[r2SCAN meta-GGA] amorphous InGaZnO4 (cooled at 3 K/ps), O atom (bonded to 1 In and 2 Ga; to 1 In, 2 Ga and 1 Zn without the defect; 2.75 Å from the defect) at interstitial H (charge +1; as a hydroxyl; nearest metals Ga at 2.3 Å, Ga at 2.7 Å, In at 2.8 Å, Zn at 2.9 Å and In at 3.0 Å) (remark: such values missed their lab check; a learned potential made the glass; includes a lasting rearrangement of the glass; the sign means little, as η is near 1): NQCC C_Q for ¹⁷O = 4.38 MHz, quadrupolar asymmetry = 0.97